Computed values

According to WC, the barium scandium lead oxide Ba<sub>6</sub>ScPbO<sub>2</sub> (I4/mmm) has an average DOS within approximately ±0.4 eV of the Fermi level of 1.082 states/eV per atom.
According to r2SCAN, TaPtSi (Pnma) has an average DOS within approximately ±0.4 eV of the Fermi level of 0.484 states/eV per atom, an arithmetic mean of the Voigt and Reuss shear moduli of 81.55 GPa, an E<sub>VRH</sub> of 219.8 GPa, a Poisson's ratio (Hill) of 0.348, a v<sub>L</sub> (polycrystal) of 4.857 km s⁻¹ and an aggregate shear-wave velocity V<sub>S</sub> of 2.347 km s⁻¹.
At the TASK level, intermetallic Fe<sub>13</sub>Ga<sub>3</sub> (Amm2) (under an applied pressure of 10 GPa) shows an average DOS within approximately ±0.4 eV of the Fermi level of 0.458 states/eV per atom, an electron spin polarization in an energy window around E<sub>F</sub> of -40.70 % and a highest spin magnetic moment among all atomic sites of 2.754 μ_B.
According to r2SCAN, BaAlAsPO8 (P3m1) has an average DOS within approximately ±0.4 eV of the Fermi level of 0.528 states/eV per atom.
According to PBEsol, intermetallic TaNb<sub>3</sub>Fe<sub>8</sub> (R3m) (non-spin-polarized) has an average DOS within approximately ±0.4 eV of the Fermi level of 1.513 states/eV per atom and an energy difference E − E(FM start) of 27.35 meV per Fe atom.
According to HSE06, the iron nickel boride Fe<sub>2</sub>NiB (I-4) (under uniaxial strain of +4.5% in the [100] direction, other dimensions fixed) has an average DOS within approximately ±0.4 eV of the Fermi level of 0.321 states/eV per atom, an electron spin polarization in an energy window around E<sub>F</sub> of -38.91 % and a highest spin magnetic moment among all atomic sites of 3.210 μ_B.
According to r2SCAN, intermetallic Ni<sub>2</sub>Pd<sub>2</sub>Au<sub>3</sub>In<sub>2</sub> (P1) (P1-type ordering) has an average DOS within approximately ±0.4 eV of the Fermi level of 0.490 states/eV per atom and a ΔE vs. Cm order of -11.39 meV/atom.
At the r2SCAN level, In12C2P3N (P1) (-1.2% biaxial strain in the (001) plane) shows an average DOS within approximately ±0.4 eV of the Fermi level of 0.242 states/eV per atom, an energy difference ΔE with respect to the unstrained lattice of 1.586 meV/atom and a ⟨σ<sub>∥</sub>⟩ (tension positive) of -1.094 GPa.
According to r²SCAN+rVV10, SbAs (Imm2) (remark: doubtful) has an average DOS within approximately ±0.4 eV of the Fermi level of 0.111 states/eV per atom.
At the HISS level, the tantalum iridium ruthenium germanide Ta<sub>2</sub>Ir<sub>5</sub>RuGe<sub>4</sub> (I4/mmm) shows an average DOS within approximately ±0.4 eV of the Fermi level of 0.242 states/eV per atom.
According to BEEF-vdW, Mn2Pd4InSn (R-3m) (no spin) has an average DOS within approximately ±0.4 eV of the Fermi level of 1.983 states/eV per atom and a total energy relative to the ferromagnetically initialized calculation of 2138 meV per Mn atom.
According to WC, the manganese ruthenium germanide MnRu<sub>4</sub>Ge<sub>3</sub> (I4/mmm) has an average DOS within approximately ±0.4 eV of the Fermi level of 0.470 states/eV per atom and a highest spin magnetic moment among all atomic sites of 2.987 μ_B.